Computed values

With DD-r2SCAN, we obtain for Ga-site Mg adjacent to Ga-site Zn in beta-gallium oxide (C2/m) (in its lowest form at each charge) (remark: the pair may not be bound; not checked against measurements) a relaxation volume (charge -2, Fermi level at the valence band top) of 6.5 Å³, a relaxation volume (charge -2, Fermi level at the conduction band bottom) of -7.9 Å³, a slope of the formation energy with tensile biaxial strain in the (001) plane (charge -2, Fermi level at the valence band top) of -129 meV/% and a slope of the formation energy with tensile strain under uniaxial stress along [100] (charge -2, Fermi level at the valence band top) of -28 meV/%.
With r²SCAN, we obtain for S bound to a monovacancy in W (tungsten) (Pm-3n) (the lowest of the inequivalent W sites, S next to 8 W) (remark: rough, from a coarse k-mesh) a relaxation volume of -1.7 Å³.